First-principles data

m-hafnia, titanium–strontium complex (TiHf–SrHf), charge -1, spin 1/2, about C1 symmetry, nucleus: O with 1 O at 2.12 Å and 3 Hf at 2.13 to 2.20 Å, with the most spin by DD-PBE0 on HSE06 geometries (remark: this charge is never the stable one) => isotropic hyperfine interaction with the oxygen-17 nucleus -68.9 MHz, anisotropic ¹⁷O hyperfine coupling constant b (A∥ = a + 2b) -94.7 MHz, ¹⁷O nuclear quadrupole coupling e²Qq/h -8.74 MHz, integrated spin magnetization in the atom's Voronoi volume 0.582 electrons